First-principles data

Compound & Symmetry & Functional & Remark & Result \\
\hline
Cu$_3$Ga$_3$S$_2$O$_4$ & P$\bar{1}$ & PBEsol & - & energy of mixing from CuGaO2 and CuGaS2 in the R-3m structure 71.20 meV/atom; hole mass (harmonic mean over directions) 2.183 m_e \\
Cu3Ga3S4O2 & P-1 & r2SCAN & doubtful: it includes the strain energy of another functional's geometry & energy of mixing from CuGaO2 and CuGaS2 in the R-3m structure 76.18 meV/atom \\